- hexagonal Sc2N (space group P63mc, hexagonal), (11-20) face, slab thickness = 8.0 Å: HSE (remark: doubtful: it includes the strain energy of another functional's geometry) surface energy per unit area 1.70 J/m^2
- tetragonal VCo4Al5 (space group P4/mmm, tetragonal), (101) face, slab thickness = 5.5 Å: r²SCAN (remark: doubtful) surface energy per unit area 2.49 J/m^2
- monoclinic Zr2Ti3Si4 (space group P21/c, monoclinic), (010) face, slab thickness = 13.5 Å: r²SCAN+SOC (remark: doubtful: it includes the strain energy of another functional's geometry) surface energy per unit area 2.47 J/m^2
- Sc4GaN5 (space group Immm), (010) surface, 8.9 Å film: SCAN+rVV10 (remark: doubtful: it includes the strain energy of another functional's geometry) surface energy per unit area 1.41 J/m^2
- HgSe (space group Pmmn), (100) surface, 4.3 Å film: LDA (remark: doubtful: it includes the strain energy of another functional's geometry) surface energy per unit area 0.25 J/m^2
- NiAl12 (space group Im-3), (001) surface, 7.5 Å film: HSE12s (remark: doubtful: it includes the strain energy of another functional's geometry) surface energy per unit area 0.96 J/m^2
- Ag2PO4 (space group Fddd), (001) surface, 14.8 Å film: LDA (remark: doubtful: it includes the strain energy of another functional's geometry) surface energy per unit area 0.97 J/m^2
- tetragonal SrAg2Al2 (space group P4/nmm, tetragonal), (110) face, slab thickness = 8.8 Å: HSE (remark: doubtful: it includes the strain energy of another functional's geometry) surface energy per unit area 0.89 J/m^2
- trigonal Fe3Co2Ni (space group P3m1, trigonal), (11-20) face, slab thickness = 7.3 Å: HISS (remark: not the ground state; doubtful: it includes the strain energy of another functional's geometry) surface energy per unit area 1.04 J/m^2
- monoclinic Pb4AsI5 (space group C2/m, monoclinic), (010) face, slab thickness = 8.9 Å: r²SCAN surface energy per unit area 0.20 J/m^2
- orthorhombic Cs2Pt3Te4 (space group Fmmm, orthorhombic), (110) face, slab thickness = 6.0 Å: PET-OMAD-S+D3(BJ) (machine-learned potential) surface energy per unit area 0.87 J/m^2
- tetragonal Y3Ru2Au (space group P4/mmm, tetragonal), (110) face, slab thickness = 12.0 Å: HISS (remark: doubtful: it includes the strain energy of another functional's geometry) surface energy per unit area 1.59 J/m^2
- trigonal Sr2Ca4La (space group P3m1, trigonal), (11-20) face, slab thickness = 9.7 Å: WC (remark: doubtful: it includes the strain energy of another functional's geometry) surface energy per unit area 0.72 J/m^2
- orthorhombic TaNbN2 (space group Imm2, orthorhombic), (100) face, slab thickness = 5.8 Å: SevenNet-l3i5 (machine-learned potential) surface energy per unit area 2.55 J/m^2
- MnPt2Al (space group P4/mmm), (110) surface, 4.0 Å film: HSE (remark: not the ground state; doubtful: it includes the strain energy of another functional's geometry) surface energy per unit area 1.67 J/m^2
- Ca3Ag2F8 (space group P2/m), (100) surface, 6.7 Å film: PET-MAD-S 1.6 (machine-learned potential) surface energy per unit area 0.39 J/m^2
- rhombohedral ZrTa2Ir2Ga2 (space group R-3m, rhombohedral), (10-11) face, slab thickness = 7.4 Å: r²SCAN+SOC (remark: doubtful: it includes the strain energy of another functional's geometry) surface energy per unit area 2.33 J/m^2
- trigonal BaLa2Co (space group P-3m1, trigonal), (11-20) face, slab thickness = 6.1 Å: MACE-MPA-0 (machine-learned potential) surface energy per unit area 0.54 J/m^2
- tetragonal InAl8 (space group I4/mmm, tetragonal), (001) face, slab thickness = 4.0 Å: PET-OMat-S (machine-learned potential) surface energy per unit area 0.78 J/m^2
- Ca2Ag (space group Pnma), (110) surface, 3.5 Å film: r²SCAN surface energy per unit area 0.60 J/m^2
- monoclinic In2Ga2AlN5 (space group C2, monoclinic), (100) face, slab thickness = 14.8 Å: MS1 (remark: doubtful: it includes the strain energy of another functional's geometry) surface energy per unit area 2.75 J/m^2
- trigonal Sc2MnRh3 (space group P-3m1, trigonal), (10-10) face, slab thickness = 11.5 Å: r²SCAN surface energy per unit area 2.07 J/m^2
- monoclinic IrSb2 (space group P21/c, monoclinic), (001) face, slab thickness = 6.1 Å: r²SCAN surface energy per unit area 0.94 J/m^2
- Pb2SnS2Te (space group P-3m1), (11-20) surface, 4.3 Å film: GGA-PBEsol surface energy per unit area 0.22 J/m^2
- orthorhombic HfTi2Sb (space group Cmcm, orthorhombic), (001) face, slab thickness = 7.8 Å: r²SCAN surface energy per unit area 1.88 J/m^2
- Ga2AlAsSe3 (space group Cm), (010) surface, 7.7 Å film: r²SCAN+D3(BJ)-ATM (remark: doubtful: the cells may differ in a second way, such as a distortion that only some of them made, so their differences needn't come from the stated change) surface energy per unit area 0.54 J/m^2
- orthorhombic Mg3Pd3Ga2 (space group Cmcm, orthorhombic), (001) face, slab thickness = 13.1 Å: r²SCAN surface energy per unit area 1.07 J/m^2
- tetragonal AuAgIn (space group I4mm, tetragonal), (110) face, slab thickness = 6.7 Å: GGA-PBEsol surface energy per unit area 0.73 J/m^2
- Zr6SiSb2 (space group P-62m), (10-10) surface, 13.0 Å film: PET-MAD-S 1.6 (machine-learned potential) surface energy per unit area 1.51 J/m^2
- orthorhombic ZnSnO3 (space group Pnc2, orthorhombic), (010) face, slab thickness = 15.6 Å: LDA (remark: doubtful: it includes the strain energy of another functional's geometry) surface energy per unit area 1.39 J/m^2
- tetragonal YSeF (space group P4/nmm, tetragonal), (100) face, slab thickness = 11.5 Å: r²SCAN surface energy per unit area 0.81 J/m^2
- trigonal Fe2CoNi3 (space group P-3m1, trigonal), (11-20) face, slab thickness = 3.7 Å: MACE-MPA-0 (machine-learned potential) surface energy per unit area 2.28 J/m^2